Calculated properties

HgO (space group P6₃mc, No. 186) was studied in DFT-r2SCAN (remark: doubtful: two programs disagree under PBEsol), where its unit-cell edge length c equals 28.29 angstrom.
Within BLYP, HLaS₂ (space group P2₁/m, No. 11) is found to have a cell volume per atom of 24.1 Å^3/atom.
Within DFT-r2SCAN, BeZnS2 (space group Pmc21) (remark: without LO-TO splitting) is found to have an ω_max(Γ) of 575 cm^-1.
Pb₂S₂Se₃Zn₃ (space group R3m, No. 160) was studied in DFT-PBEsol, where its electron effective mass m* equals 0.54 m0.